At the PBEsol level, monoclinic InCoTi$_{2}$ (100) (space group C2/m) (18.5 Å thin film) shows a surface formation energy of 1.82 J/m².

At the PET-MAD-S 1.6 (machine-learned potential) level, orthorhombic W$_{3}$B (010) (space group Cmcm) (4.6 Å thin film) shows a surface formation energy of 3.28 J/m².

According to PBEsol, rhombohedral MoZnF$_{6}$ (11$\bar{2}$0) (space group R$\bar{3}$) (10.4 Å thin film) has a surface formation energy of 0.48 J/m².

According to PET-MAD-S 1.6 (machine-learned potential), orthorhombic RuV$_{11}$ (001) (space group Immm) (12.5 Å thin film) has a surface formation energy of 2.92 J/m².